First-principles data

Formula & Case & Method & Remark & Result \\
\hline
amorphous SiO2 with 4.1 OH per nm² & reaction O-H* + (O)2SiHCl* → (O)3SiH* + HCl (later ligand exchange; following O-H* + SiHCl3 → O-SiHCl2* + HCl and then O-H* + O-SiHCl2* → (O)2SiHCl* + HCl; the grafted Si is bonded to two O of the surface), 1.45 nm² cell & ωB97M-V//r2SCAN+rVV10 with a CCSD(T) cluster correction & r2SCAN+rVV10 missed its lab check on barriers; may be largely strain; one patch of a glass that a learned potential made & forward activation energy 2.31 eV; energy barrier of the reverse surface reaction, from adsorbed products 0.64 eV \\
otherwise H-covered Si(110) & reaction SiH2Cl2(g) → SiHCl2* + H* (dissociative adsorption) at two bonded surface atoms (bare Si and bare Si), 1.25 nm² cell & r2SCAN+rVV10 & this method missed its lab check on barriers & barrier height referenced to the adsorbed state 0.27 eV; saddle-point energy relative to the separated reactants -0.13 eV; reverse reaction barrier 2.32 eV; E_a,overall (largest energy increase from any state to a later one) 0.27 eV \\